DFT results

r²SCAN gives Y4Fe3Al16 [P4/mmm] a density of 3.88 g/cm³, an energy above competing phases of 46 meV/atom, a cohesive energy of 4.21 eV/atom and a states at Fermi level of 0.32 per eV per atom.
r2SCAN+rVV10 predicts that the (105) surface of Mg5Se4S [Immm] has an ionization energy of 5.65 eV.
LDA predicts that Ta5Ge3B [P63/mcm] has a magnetic moment of 0.00 μB per atom.
r2SCAN+rVV10 gives CsAuSnSe3 [C2/m] a shear modulus of 7 GPa and a Young's modulus of 18 GPa.